Q: What does hybrid DFT (HSE06) give for negative charge carriers (e⁻) in tetragonal NdZnSbO in P4/nmm?
A: The Seebeck coefficient at 300 K (doping 1e+18 per cm³) is -336 μV/K, the Seebeck coefficient at 300 K (doping 1e+19 per cm³) is -157 μV/K, the Seebeck coefficient at 300 K (doping 1e+20 per cm³) is -46 μV/K and the Seebeck coefficient at 300 K (doping 1e+21 per cm³) is -39 μV/K.